First-principles data

Q: What does r2SCAN give for ScMn2Co2Ni2Sb3 (I-4m2, no. 119)?
A: The formation energy from the elements is -0.4 eV per atom.